| Crystal | Symmetry | System | Functional | Remark | Surface energy σ [J/m^2] |
|---|---|---|---|---|---|
| TaNb7 | I4/mmm | (101) surface | r²SCAN | - | 2.50 |
| MgGa₂SnAs₄(110) surface | I4̄ | - | r²SCAN+rVV10 | may be polar | 0.83 |
| Zr₃AsN(130) surface | Cmcm | - | r²SCAN | - | 1.41 |
| Y₂Te₃(103) surface | Fddd | - | r²SCAN | - | 0.39 |
| Ti₃NbAl₂(101̄1) surface | P3̄m1 | - | r²SCAN | - | 2.28 |
| NiGa₁₁Se₃₀(010) surface | P1 | - | r²SCAN+rVV10 | - | 0.16 |
| CaLa2C | P-3m1 | (10-10) surface | r²SCAN | - | 0.69 |
| Ti₆Ir₇Ga₁₆(110) surface | Fm3̄m | - | r²SCAN | - | 1.36 |